DFT results

tungsten(110) [Im3̄m]/hexagonal aluminum nitride (112̄0); r²SCAN+rVV10 (remark: this method failed a lab check: work of separation); work of separation: 2.53 J/m²
Fm-3m Au(111) on I4/mcm Co2B(101); r²SCAN+rVV10; work of separation: 2.81 J/m²; shortest distance across: 2.27 Å; contact potential: 0.918 eV